* C54 Si₂Ti in Fddd, biaxial ε_∥ = +1.5%, (001) plane: PBE density of states within about 0.2 eV of the Fermi level 0.372 states/eV per atom, energy relative to the unstrained cell 5.508 meV/atom, mean in-plane stress, positive in tension 4.550 GPa
* Ga₃InMg₂O₈ in R3̄m, biaxial ε_∥ = +0.8%, (0001) plane: r²SCAN (remark: doubtful) hole mass (harmonic mean over directions) 1.577 m_e
* Ge₃N₈Si₂Sn in Pm, biaxially strained by +3% in the (001) plane, cell otherwise fixed: HSE06@PBE theoretical smallest direct gap 3.097 eV
* AsBC₂ in Pmm2, biaxially strained by +2% in the (100) plane, cell otherwise fixed: PBEsol lowest optical phonon at the zone centre (negative if imaginary) 342.0 cm⁻¹
* wurtzite InN in P6₃mc, biaxial ε_∥ = -4.5%, (101̄0) plane: PBE+D3(BJ) theoretical band gap 0.00 eV [lab value: unstrained InN (wurtzite, P63mc): band gap 0.7 eV (298 K, approximate)]
* IrPt3Si4 in Pm, +3% shear strain between [001] and [010]: CHGNet 0.3.0 (machine-learned potential) energy relative to the unstrained cell -4.374 meV/atom, shear stress 0.254 GPa
* 2H-AsGa, biaxial ε_∥ = +1.5%, (0001) plane: MS2 energy relative to the unstrained cell 5.476 meV/atom, mean in-plane stress, positive in tension 2.460 GPa
* Ga₂Lu₃Mn₃Si in P6̄, ferromagnetic: PBE magnetic moment 0.87 μB/atom
* BaHfO₆SrTi in Pmmm: r²SCAN lattice constant a 4.063 Å, lattice constant b 5.710 Å, lattice constant c 5.713 Å, density 6.857 g/cm³, mean distance to the nearest neighbour 2.164 Å
* Cr₂HfN₇Ti₄ in R3m: PBE formation energy -1.30 eV/atom
* CdSSeZn in P3m1: PBE+D3(BJ) electron effective mass 0.11 m_e
* Mo₄Ti in R3̄m: PET-OMat-S (machine-learned potential) volume 16.3 Å³/atom
* MgO₄Sn₃ in P4mm: vdW-DF-cx electron effective mass 0.43 m_e
* CuSe₈Tl₅ in P4̄2m: PET-MAD-S 1.6 (machine-learned potential) formation energy -0.28 eV/atom
* MnSi₂Ti in P2₁, under uniaxial strain of -1% in the [001] direction: PBEsol lattice constant a 4.662 Å, lattice constant b 4.771 Å, lattice constant c 4.613 Å, density 5.149 g/cm³, mean distance to the nearest neighbour 2.358 Å, shortest distance from Mn to its first shell of neighbours 2.261 Å
* CaCl2-type Br₂Ca in Pnnm: PBEsol lowest optical phonon at the zone centre (negative if imaginary) 36.45 cm⁻¹, mean electronic relative permittivity 3.315, long-wavelength refractive index (mean over directions) 1.821